First-principles data

asymmetric high-angle Σ27 GB in fcc Cu (35.4°) with (1 -4 1) and (-11 -4 5) terminating planes and interstitial C, site ranked 1 of 65 by stability with a machine-learned interatomic potential (1 = most stable), 1.23 solute atoms/nm²; DFT-r2SCAN (remark: not checked against measurements; the solute changed the boundary's structure; includes a gain of the host's own); segregation energy vs. lowest-energy bulk site in Cu (E$_{seg}$ < 0: bound): -0.91 eV
Cl diffusion along the coincidence interface of Cu(111) with N-terminated TiN(111), matched at 4:3 surface cells, rotated by 30°, TiN strained by -2.4% and -2.4%; DFT-PBEsol (remark: the same calculation in r2SCAN missed its lab check; an idealized interface); energy of the segregated solute minus that at its most stable site in bulk Cu: -0.31 eV